Calculated properties

Within HSE06, an Ir_Zn⁰ center in IrRh6Zn intermetallic [P4/mmm] (supercell size: 32 atoms) is found to have a density of states N(E) averaged over approximately EF ± 0.4 eV of 0.670 states/eV per atom. The (110) facet of FeIr8 intermetallic [I4/mmm] (film thickness 11.4 Å) was studied in GGA-PBEsol, where its net magnetic moment μ equals 0.19 μ_B/atom. A Sn_Al center in β-Mn-type Mo3Al2C (substitution level 1/16) was studied in r²SCAN+rVV10, where its ΔE_sub equals 1.28 eV. A 2D form of copper chromium sulfide (Cu2CrS4) [I-42m] (1-layer-thick film) was studied in optB88-vdW, where its ionization energy equals 5.51 eV. The (110) surface of TiVO4 [I41md] (11.4 Å film) was studied in LDA+U (remark: doubtful: it includes the strain energy of another functional's geometry), where its surface energy γ equals 1.12 J/m². Within PET-OMAD-S+D3(BJ) (machine-learned potential), calcium manganese rhenium oxide (Ca2Mn3ReO16) [Cm] is found to have a Voigt–Reuss–Hill shear modulus of 12.92 GPa, a Young's modulus E in the Hill approximation of 32.42 GPa, a highest phonon frequency at q = 0 for the cell used in the calculation of 1026 cm-1, an energy relative to the composition-weighted average of CaMn2O8 and CaRe2O8 in their P-3m1 forms of 1.308 meV/atom and a ν (Hill average) of 0.255. TaTi9Rh6 intermetallic [Cmmm] (pair in the close arrangement) was studied in r²SCAN, where its d_min(Ta–Ta) equals 3.069 Å. TiNb5W2Co4 intermetallic [I4/mmm] was studied in HSEsol, where its net magnetic moment μ equals 0.48 μ_B/atom. Within HSE06, the (110) facet of CaYPt2 intermetallic [Fm-3m] (film thickness 7.3 Å) is found to have a density of states N(E) averaged over approximately EF ± 0.2 eV of 0.404 states/eV per atom. Within HISS, the (101) U2N2Te surface [I4/mmm] (film thickness 3.7 Å) is found to have a largest local spin magnetic moment μ_spin of 1.551 μ_B. HfZrVTe4Se2 [P1] was studied in r²SCAN+D3(BJ), where its density ρ equals 6.673 g cm⁻³, its mean nearest-neighbour (NN) spacing equals 2.684 Å, its unit-cell parameter a equals 6.564 Å, its b lattice parameter equals 6.616 Å, its c-axis lattice parameter equals 7.518 Å and its Te–neighbour distance averaged over the 3 closest atoms equals 2.840 Å. Within r²SCAN, Pb substituting for Zr in c-Zr3N4 [I-43d] (1 in 12) is found to have a unit-cell parameter a of 6.827 Å, an average of the 8 shortest interatomic distances from the doping site of 2.444 Å and an atomic volume change ΔΩ/Ω0 of 2.227 %. An In_Ti center (site 1 of 6) in Magnéli phase Ti5O9 (substitution level 1/10) was studied in HSE12s, where its total spin magnetic moment of the cell equals 3 μ_B and its largest local spin magnetic moment μ_spin equals 0.649 μ_B. Within r²SCAN, the (001) surface of LaPb [I41/amd] (16.6 Å film) is found to have a mean nearest-neighbour (NN) spacing of 3.360 Å, a film thickness (nucleus to nucleus) of 14.46 Å and a minimum atomic pair distance r_min of 3.358 Å. The (100) surface of NpAsS [P4/nmm] (5.7 Å film) was studied in SOGGA (remark: doubtful: it includes the strain energy of another functional's geometry), where its surface energy γ equals 1.44 J/m². Sr6Te2SeI6 [C2/m] was studied in r²SCAN+D3(BJ), where its average volume per atom equals 41.0 Å^3/atom.